Crystal	Symmetry	System	Functional	Remark	Result
Fe7Pt	Cmmm, no. 65	ε_biax = +2% in the (010) plane	GGA-PBEsol	-	theoretical band gap 0.00 eV
NiTa2Ge2	C2/m, no. 12	-	r²SCAN	-	volume 14.9 Å³/atom
Cu4Hg2SiGeS4Se4	P1	-2.4% biaxial strain in the (010) plane	HSE	-	theoretical band gap 1.13 eV
Fe4ZnGaN2	P-6m2	-	HSE	doubtful: the cell isn't fully relaxed	net moment 1.84 μB/atom
Ba3Sr3Ir3Al2Ga	Cm, no. 8	-	HSEsol	-	volume 34.1 Å³/atom
TaNb2WS8	Imm2	-	r²SCAN-L	-	density of states within about 0.4 eV of the Fermi level 0.572 states/eV per atom
HfS5	Cmcm, no. 63	-	MACE-MPA-0+D3(BJ) (machine-learned potential)	without LO-TO splitting	top optical phonon 524 cm-1
ScB3N4	P-43m	P-43m order	B3PW91	-	theoretical band gap 4.60 eV